{"formula": "ordered Hf₀.₇₅Ti₀.₂₅SSe", "case": "Cl incorporated on the S sublattice (Cl_S) (site 4 of 4) in a sheet, 1 out of 12", "xc": "HSE06", "electron affinity (EA) [eV]": 5.00}
{"formula": "As1 Bi3 Mg4 Rb4", "sg": "I4mm", "xc": "HSE06", "ΔHf [eV/atom]": -0.61}
{"formula": "Al1 Nb14 Ti1", "sg": "P4/mmm", "case": "neutral Nb vacancy (V_Nb) (site 4 of 5), cell size N_atoms = 32", "xc": "HSEsol", "N(E) within ~0.4 eV of EF [states/eV per atom]": 0.859}
{"formula": "Al1 Ni1 Sc1", "sg": "P6̄2m", "case": "(101̄0) slab, slab thickness = 11.8 Å", "xc": "PBEsol", "remark": "doubtful", "N(E) within ~0.2 eV of EF [states/eV per atom]": 0.863}
{"formula": "Y2Cu3GaGe4", "sg": "C222", "case": "Ag substituting for Cu (4-fold site), 1 in 9", "xc": "HSE06", "N(E) within ~0.4 eV of EF [states/eV per atom]": 0.159}
{"formula": "Ba1 Ga2 Ir1", "sg": "P6₃/mmc", "case": "Zn incorporated on the Ga sublattice (Zn_Ga), 1 out of 16", "xc": "HSE06", "substitution energy E_sub [eV]": 0.63}
{"formula": "barium ruthenium trioxide", "sg": "Imma", "xc": "r2SCAN", "remark": "doubtful: it includes the strain energy of another functional's geometry", "ΔHf [eV/atom]": -2.05}
{"formula": "Br1 O4 Rb1", "sg": "Pnma", "xc": "PBEsol", "remark": "without LO-TO splitting", "highest Γ-point phonon frequency [cm⁻¹]": 908}
{"formula": "Pt1 S5 Sn3 Te3", "sg": "Cm", "case": "neutral Sn vacancy (V_Sn) (site 3 of 3), 24-atom supercell, elemental reference states", "xc": "HSE06+D3(BJ)", "remark": "doubtful: it includes the strain energy of another functional's geometry", "formation energy E_f [eV]": 2.20}
{"formula": "Au1 Ni1 Pd1 Ti1", "sg": "I4̄m2", "xc": "HSE06", "remark": "doubtful: it includes the strain energy of another functional's geometry", "ΔHf [eV/atom]": -0.48}
{"formula": "VNiPtSi3", "sg": "I212121", "xc": "AM05", "N(E) within ~0.4 eV of EF [states/eV per atom]": 0.686, "spin polarisation near the Fermi level [%]": 25.89, "maximum spin magnetic moment on a single atom [μB]": 0.508}
{"formula": "Fe1 Pt4", "sg": "I4/m", "xc": "HSE12", "computed VBM–CBM gap [eV]": 0.00}
{"formula": "Y2HfP3", "sg": "I4/mmm", "xc": "SevenNet-l3i5 (machine-learned potential)", "lowest ω_opt(Γ) (< 0 if imaginary) [cm⁻¹]": 57.80}
{"formula": "Ag2 B1 In1 S4", "sg": "I4̄", "case": "(100) slab, slab thickness = 8.3 Å", "xc": "PBEsol", "VBM depth below vacuum [eV]": 5.58}
{"formula": "V3Mn2Co", "sg": "P4/mmm", "xc": "PBEsol", "lowest ω_opt(Γ) (< 0 if imaginary) [cm⁻¹]": 120.0}
{"formula": "Ba1 La3 Te4", "sg": "Cmmm", "xc": "PBEsol", "unit cell dimension a [angstrom]": 9.238, "b-axis length [angstrom]": 13.00, "lattice constant c [angstrom]": 4.575, "calculated density [g/cm³]": 6.432, "avg. NN distance rNN [angstrom]": 3.214, "average distance d_avg from Te to the 6 nearest atoms [angstrom]": 3.252}